Calculated properties

BaRhCu2 [R3m] by DFT (PBEsol) → incompressibility 69 GPa
Ba2HgSbBi [Cmc21] by DFT (PBEsol) → incompressibility 30 GPa
Ti5WMn4 [P4/mmm] by DFT (PBEsol) → incompressibility 200 GPa
TaNb4Se4 [I4/m] by PET-MAD-S 1.6 (machine-learned potential) → incompressibility 107 GPa